Computed values

## Ti6Ge5 (space group Ibam), r2SCAN structure, axes c < a < b
HSE06 results
product ρλ of resistivity and mean free path (constant mean free path, along a): 29.7 ×10⁻¹⁶ Ω m²
product ρλ of resistivity and mean free path (constant mean free path, along b): 40.3 ×10⁻¹⁶ Ω m²
product ρλ of resistivity and mean free path (constant mean free path, along c): 16.1 ×10⁻¹⁶ Ω m²
product ρλ of resistivity and mean free path (constant mean free path, from the conductivity's mean over directions): 24.8 ×10⁻¹⁶ Ω m²

## tetragonal Ir5TiMg2B2 (space group P4/mbm), crystal structure from r2SCAN
PBEsol results
product ρλ of resistivity and mean free path (constant mean free path, along a): 29.8 ×10⁻¹⁶ Ω m²
product ρλ of resistivity and mean free path (constant mean free path, along c): 13.8 ×10⁻¹⁶ Ω m²
product ρλ of resistivity and mean free path (constant mean free path, from the conductivity's mean over directions): 21.5 ×10⁻¹⁶ Ω m²

## tetragonal AlNaSi (space group P4/nmm), crystal structure from r2SCAN
LAK results
product ρλ of resistivity and mean free path (constant mean free path, along a): 77.7 ×10⁻¹⁶ Ω m²
product ρλ of resistivity and mean free path (constant mean free path, along c): 1150 ×10⁻¹⁶ Ω m²
product ρλ of resistivity and mean free path (constant mean free path, from the conductivity's mean over directions): 113 ×10⁻¹⁶ Ω m²

## tetragonal BiIn (space group P4/nmm), crystal structure from r2SCAN
LAK results
remark: without dispersion, so weakly bound layers or chains may lie too far apart
product ρλ of resistivity and mean free path (constant mean free path, along a): 34.8 ×10⁻¹⁶ Ω m²
product ρλ of resistivity and mean free path (constant mean free path, along c): 49.9 ×10⁻¹⁶ Ω m²
product ρλ of resistivity and mean free path (constant mean free path, from the conductivity's mean over directions): 38.7 ×10⁻¹⁶ Ω m²